Q: What does vdW-DF-cx give for La₄CoPdSn₈ (Cm) (remark: doubtful: it includes the strain energy of another functional's geometry)?
A: The ΔHf is -0.68 eV atom⁻¹.